{"formula": "4-layer MoSe2 with AbA BcB AbA BcB stacking", "case": "stacking read from the bottom up, capitals denote anions, electrostatically doped in a symmetric double-gate geometry, carrier temperature 300 K, ions clamped", "xc": "LDA", "remark": "not checked against measurements", "n_1/n_tot (layers numbered from the bottom) at electron doping n_tot = 0.3×10¹³ cm⁻²": 0.16, "n_2/n_tot (layers numbered from the bottom) at electron doping n_tot = 0.3×10¹³ cm⁻²": 0.30, "n_3/n_tot (layers numbered from the bottom) at electron doping n_tot = 0.3×10¹³ cm⁻²": 0.39, "n_4/n_tot (layers numbered from the bottom) at electron doping n_tot = 0.3×10¹³ cm⁻²": 0.14, "n_1/n_tot (layers numbered from the bottom) at electron doping n_tot = 1×10¹³ cm⁻²": 0.18, "n_2/n_tot (layers numbered from the bottom) at electron doping n_tot = 1×10¹³ cm⁻²": 0.29}
{"formula": "AbA BcB-stacked Janus bilayer WSSe (Se-W-S/S-W-Se)", "case": "stacking read from the bottom up, capitals denote anions, electrostatically doped in a symmetric double-gate geometry, carrier temperature 300 K, ions clamped", "xc": "rev-vdW-DF2 with spin-orbit coupling", "remark": "not checked against measurements", "n_1/n_tot (layers numbered from the bottom) at electron doping n_tot = 0.3×10¹³ cm⁻²": 0.64, "n_2/n_tot (layers numbered from the bottom) at electron doping n_tot = 0.3×10¹³ cm⁻²": 0.36, "n_1/n_tot (layers numbered from the bottom) at electron doping n_tot = 1×10¹³ cm⁻²": 0.62, "n_2/n_tot (layers numbered from the bottom) at electron doping n_tot = 1×10¹³ cm⁻²": 0.38, "n_1/n_tot (layers numbered from the bottom) at electron doping n_tot = 3×10¹³ cm⁻²": 0.59, "n_2/n_tot (layers numbered from the bottom) at electron doping n_tot = 3×10¹³ cm⁻²": 0.41}
{"formula": "a 4-layer stack of WS2 in AbA BcB AbA BcB stacking", "case": "sites lettered from the bottom, anions in capitals, doped by two symmetric gates, carriers at 300 K, atoms held fixed", "xc": "rev-vdW-DF2 with spin-orbit coupling", "remark": "not checked against measurements", "n_1/n_tot (layers numbered from the bottom) at electron doping n_tot = 0.3×10¹³ cm⁻²": 0.18, "n_2/n_tot (layers numbered from the bottom) at electron doping n_tot = 0.3×10¹³ cm⁻²": 0.28, "n_3/n_tot (layers numbered from the bottom) at electron doping n_tot = 0.3×10¹³ cm⁻²": 0.40, "n_4/n_tot (layers numbered from the bottom) at electron doping n_tot = 0.3×10¹³ cm⁻²": 0.14, "n_1/n_tot (layers numbered from the bottom) at electron doping n_tot = 1×10¹³ cm⁻²": 0.21, "n_2/n_tot (layers numbered from the bottom) at electron doping n_tot = 1×10¹³ cm⁻²": 0.26}
{"formula": "180°-twisted MoSe2-on-WSe2 bilayer with eclipsed cations and staggered anions (AbA CbC)", "case": "stacking listed bottom to top, anions in uppercase, strained to a common in-plane lattice constant, symmetric dual-gate doping, electronic temperature 300 K, fixed atomic positions", "xc": "rev-vdW-DF2 with spin-orbit coupling", "remark": "not checked against measurements", "n_1/n_tot (layers numbered from the bottom) at electron doping n_tot = 0.3×10¹³ cm⁻²": 0.31, "n_2/n_tot (layers numbered from the bottom) at electron doping n_tot = 0.3×10¹³ cm⁻²": 0.69, "n_1/n_tot (layers numbered from the bottom) at electron doping n_tot = 1×10¹³ cm⁻²": 0.32, "n_2/n_tot (layers numbered from the bottom) at electron doping n_tot = 1×10¹³ cm⁻²": 0.68, "n_1/n_tot (layers numbered from the bottom) at electron doping n_tot = 3×10¹³ cm⁻²": 0.36, "n_2/n_tot (layers numbered from the bottom) at electron doping n_tot = 3×10¹³ cm⁻²": 0.64}
{"formula": "4-layer WSe2 with AbA BcB AbA BcB stacking", "case": "stacking read from the bottom up, capitals denote anions, electrostatically doped in a symmetric double-gate geometry, carrier temperature 300 K, ions clamped", "xc": "rev-vdW-DF2 with spin-orbit coupling", "remark": "not checked against measurements", "n_1/n_tot (layers numbered from the bottom) at electron doping n_tot = 0.3×10¹³ cm⁻²": 0.17, "n_2/n_tot (layers numbered from the bottom) at electron doping n_tot = 0.3×10¹³ cm⁻²": 0.29, "n_3/n_tot (layers numbered from the bottom) at electron doping n_tot = 0.3×10¹³ cm⁻²": 0.40, "n_4/n_tot (layers numbered from the bottom) at electron doping n_tot = 0.3×10¹³ cm⁻²": 0.15, "n_1/n_tot (layers numbered from the bottom) at electron doping n_tot = 1×10¹³ cm⁻²": 0.19, "n_2/n_tot (layers numbered from the bottom) at electron doping n_tot = 1×10¹³ cm⁻²": 0.28}
{"formula": "AbA BcB-stacked Janus bilayer MoSSe (Se-Mo-S/S-Mo-Se)", "case": "stacking read from the bottom up, capitals denote anions, electrostatically doped in a symmetric double-gate geometry, carrier temperature 300 K, ions clamped", "xc": "r2SCAN+rVV10", "remark": "not checked against measurements", "n_1/n_tot (layers numbered from the bottom) at electron doping n_tot = 0.3×10¹³ cm⁻²": 0.82, "n_2/n_tot (layers numbered from the bottom) at electron doping n_tot = 0.3×10¹³ cm⁻²": 0.18, "n_1/n_tot (layers numbered from the bottom) at electron doping n_tot = 1×10¹³ cm⁻²": 0.69, "n_2/n_tot (layers numbered from the bottom) at electron doping n_tot = 1×10¹³ cm⁻²": 0.31, "n_1/n_tot (layers numbered from the bottom) at electron doping n_tot = 3×10¹³ cm⁻²": 0.59, "n_2/n_tot (layers numbered from the bottom) at electron doping n_tot = 3×10¹³ cm⁻²": 0.41}
{"formula": "AbA-BcB-stacked parallel H-MoTe2 bilayer", "case": "stacking read from the bottom up, capitals denote anions, electrostatically doped in a symmetric double-gate geometry, carrier temperature 300 K, ions clamped", "xc": "rev-vdW-DF2", "remark": "not checked against measurements", "n_1/n_tot (layers numbered from the bottom) at electron doping n_tot = 0.3×10¹³ cm⁻²": 0.61, "n_2/n_tot (layers numbered from the bottom) at electron doping n_tot = 0.3×10¹³ cm⁻²": 0.39, "n_1/n_tot (layers numbered from the bottom) at electron doping n_tot = 1×10¹³ cm⁻²": 0.60, "n_2/n_tot (layers numbered from the bottom) at electron doping n_tot = 1×10¹³ cm⁻²": 0.40, "n_1/n_tot (layers numbered from the bottom) at electron doping n_tot = 3×10¹³ cm⁻²": 0.58, "n_2/n_tot (layers numbered from the bottom) at electron doping n_tot = 3×10¹³ cm⁻²": 0.42}
{"formula": "4-layer MoS2 with AbA BcB AbA BcB stacking", "case": "stacking read from the bottom up, capitals denote anions, electrostatically doped in a symmetric double-gate geometry, carrier temperature 300 K, ions clamped", "xc": "LDA", "remark": "not checked against measurements", "n_1/n_tot (layers numbered from the bottom) at electron doping n_tot = 0.3×10¹³ cm⁻²": 0.17, "n_2/n_tot (layers numbered from the bottom) at electron doping n_tot = 0.3×10¹³ cm⁻²": 0.28, "n_3/n_tot (layers numbered from the bottom) at electron doping n_tot = 0.3×10¹³ cm⁻²": 0.41, "n_4/n_tot (layers numbered from the bottom) at electron doping n_tot = 0.3×10¹³ cm⁻²": 0.14, "n_1/n_tot (layers numbered from the bottom) at electron doping n_tot = 1×10¹³ cm⁻²": 0.19, "n_2/n_tot (layers numbered from the bottom) at electron doping n_tot = 1×10¹³ cm⁻²": 0.28}